Computed values

We ran r2SCAN meta-GGA on Zr6Co4Si3Ge3 (No. 38) and found that its density is 7.101 g/cm³, its mean distance to the nearest neighbour is 2.472 Å, its lattice constant a is 13.00 Å, its lattice constant b is 3.863 Å, its lattice constant c is 10.11 Å and its mean distance from the Zr site to its first shell of neighbours is 3.073 Å.
When CoNi4Ru2Al4 (No. 156) is calculated with DFT (PBEsol), the lattice constant a is 4.033 Å, the lattice constant c is 9.814 Å, the density is 7.253 g/cm³, the mean distance to the nearest neighbour is 2.408 Å, the shortest distance from Ni to its first shell of neighbours is 2.418 Å and the longest distance from Ni to its first shell of neighbours is 2.875 Å.
When ZnS (P63mc) (at 10 GPa) is calculated with HSE06 hybrid DFT, the calculated band gap is 3.84 eV. As measured, ZnS (phase not stated) at ambient pressure has a band gap of 3.6 eV (300 K).
We ran r2SCAN meta-GGA on La2Ni3ZnSb4 (No. 115) (+1% uniaxial strain along [110], other dimensions held) (remark: doubtful: the average over energy may be far from the value at the Fermi level itself, and can even change the other way) and found that its density of states within about 0.2 eV of the Fermi level is 0.374 states/eV per atom.
When Ti3MoCo2Si3 (No. 38) (+2% biaxial strain in the (001) plane) is calculated with DFT (PBEsol), the density of states within about 0.2 eV of the Fermi level is 0.606 states/eV per atom, the energy relative to the unstrained cell is 11.40 meV/atom and the mean in-plane stress, positive in tension is 6.598 GPa.
When NbSI2 (No. 5) is calculated with r²SCAN+D3(BJ), the energy of formation is -0.91 eV per atom.
We ran HSE06 hybrid DFT on In4AlP4As (No. 160) (-1% biaxial strain in the (11-20) plane) and found that its volume is 24.8 Å³ per atom.
We ran MACE-MPA-0 (machine-learned potential) on cadmium selenate (No. 31) and found that its energy of formation is -1.02 eV per atom. Experiment gives CdSeO4 (phase not stated) a formation enthalpy of -633 kJ/mol (single crystal, 298 K).
We ran AM05 on V5Ni (P63/mmc) (+5.4% shear strain between [1-100] and [0001]) and found that its density of states within about 0.4 eV of the Fermi level is 1.196 states/eV per atom.
We ran r²SCANh on ZnAl3AsTe4 (No. 1) and found that its calculated smallest direct gap is 2.675 eV.
We ran vdW-DF3-opt1 on Ba6Se4S (C2/m) (+2% biaxial strain in the (100) plane) and found that its calculated band gap is 0.00 eV.
We ran r2SCAN meta-GGA on TiCoGe (No. 189) (remark: doubtful: two programs disagree under PBEsol) and found that its extinction coefficient at 589 nm is 3.438.
When W2MoCo3 (No. 25) (at 3 GPa) is calculated with DFT (PBEsol), the density of states within about 0.2 eV of the Fermi level is 1.116 states/eV per atom.
When Pd5Ni4 (No. 71) is calculated with r2SCAN meta-GGA, the lattice constant a is 2.717 Å, the lattice constant b is 8.085 Å, the lattice constant c is 10.89 Å, the density is 10.64 g/cm³, the mean distance to the nearest neighbour is 2.572 Å and the shortest distance from Pd to its first shell of neighbours is 2.550 Å.
We ran DFT (PBEsol) on TaFe6Ga (P4/mmm) and found that its energy of formation is -0.09 eV per atom.
When Ga2GeN (No. 194) is calculated with BEEF-vdW, the volume is 15.0 Å³ per atom.
We ran r²SCAN+D3(BJ) on Au6Al (No. 148) and found that its volume is 17.0 Å³ per atom.
We ran DFT (PBEsol) on Be2Hf (No. 191) (+0.75% uniaxial strain along [11-20]) (remark: without LO-TO splitting) and found that its top optical phonon is 628 cm⁻¹.
When carbon dioxide (No. 136) (at 2 GPa) is calculated with HSE06 hybrid DFT, the calculated smallest direct gap is 9.232 eV.
When Mn5Si2Al (I4/mmm) is calculated with HSE03 (remark: doubtful: it relaxed to a cell whose proportions differ from the given one's by over 8%), the density of states within about 0.2 eV of the Fermi level is 0.371 states/eV per atom, the spin polarisation near the Fermi level is -37.63 % and the largest spin moment on one atom is 4.035 μB.
We ran DFT (PBEsol) on Ba3ZrTi2O9 (No. 38) (-0.5% biaxial strain in the (001) plane) and found that its longest distance from Ti to its first shell of neighbours is 2.038 Å and its strain normal to the (001) plane is 0.371 %.
When ScHfTi5Nb (No. 38) is calculated with DFT (PBEsol), the density of states within about 0.2 eV of the Fermi level is 1.041 states/eV per atom.
We ran r2SCAN meta-GGA on Zr6RuSi2 (P-62m) (on the lattice of Zr6RuGa2) and found that its density of states within about 0.2 eV of the Fermi level is 0.958 states/eV per atom, its shear modulus (Hill average) is 55.94 GPa, its Young's modulus (Hill average) is 143.9 GPa, its elastic constant C11 is 180.5 GPa, its elastic constant C12 is 56.35 GPa and its elastic constant C13 is 94.37 GPa.
We ran DFT (PBEsol) on TiMnTe8 (No. 89) and found that its energy of formation is -0.19 eV per atom.